TiN(100) after 1.4 per nm² N-to-3 F replacements on the bare surface, recoil ejection of F from the surface, F sitting 2.01 Å below the top atom, 5-fold coordinated to substrate Ti, one run after a 9.946 eV kick straight out along the normal, lateral cell area 0.71 nm², 0 K | r2SCAN molecular dynamics | sphere-integrated magnetic moment on the F after 50.36 fs: 0.00 μB | sphere-integrated magnetic moment on the F after 60.09 fs: 0.31 μB | sphere-integrated magnetic moment on the F after 72.62 fs: 0.37 μB
initially bare diamond(100), with symmetric dimers (2×1), then modified (added F: 2.0 per nm²), recoil ejection of F from the surface, single recoil event of 5.804 eV, outermost F knocked outward at 0° to the surface normal, 1 F-C bond to the substrate, 1.01 nm² supercell at 0 K | r2SCAN molecular dynamics | sphere-integrated magnetic moment on the F after 7.44 fs: 0.00 μB | sphere-integrated magnetic moment on the F after 17.06 fs: 0.00 μB | sphere-integrated magnetic moment on the F after 30.3 fs: 0.46 μB | sphere-integrated magnetic moment on the F after 45.85 fs: 0.54 μB